Computed values

crystal	system	theory	remark	barrier height [eV]	reverse reaction barrier relative to the adsorbed product state [eV]
otherwise clean Si(001)-2×1, with one Sn atom as the first atom's partner in its dimer	reaction H* + H* → H2(g) (recombinative desorption) at neighbouring atoms of two dimers in one row (Si-H and Si-H), 2.36 nm² cell	RPBE//r2SCAN+rVV10	r2SCAN+rVV10 missed its lab check on barriers	1.89	0.39